- Al2FeB6 (C2/m, #12), neutral boron-on-aluminum antisite defect, 27-atom supercell, referenced to the pure elements: optB88-vdW (remark: doubtful: it includes the strain energy of another functional's geometry) E_f 2.1 eV
- Al2PAs (R3m, #160), neutral aluminum self-interstitial, 28-atom supercell, referenced to the pure elements: SevenNet-l3i5 (machine-learned potential) E_f 2.4 eV
- Sc2Y2Si3 (P-6m2, #187), neutral silicon self-interstitial, 28-atom supercell, referenced to the pure elements: DFT (r2SCAN) (remark: doubtful: it includes the strain energy of another functional's geometry) E_f -0.5 eV
- HfZrSe3Te (P3m1), neutral Hf-on-Zr antisite, 24-atom cell, from the pure elements: rev-vdW-DF2 E_f 0.1 eV
- Al2Ti4CN (P-3m1, #164), neutral carbon-on-nitrogen antisite defect, 32-atom supercell, referenced to the pure elements: DFT-PBE E_f 1.6 eV
- AlIn2N2P (Cm, #8), neutral indium-site vacancy (site 3 of 4), 36-atom supercell, referenced to the pure elements: vdW-DF-cx (remark: doubtful: it includes the strain energy of another functional's geometry) E_f 3.8 eV
- InAlMg2 (P2/m, #10), neutral aluminum-on-magnesium antisite defect (next to 4 Al, 2 In and 6 Mg), 32-atom supercell, referenced to the pure elements: PET-OMat-S (machine-learned potential) E_f 0.2 eV
- SnSi3C4 (P3m1), neutral Sn-on-Si antisite (site 1 of 3), 32-atom cell, from the pure elements: SevenNet-l3i5+D3(BJ) (machine-learned potential) E_f 2.5 eV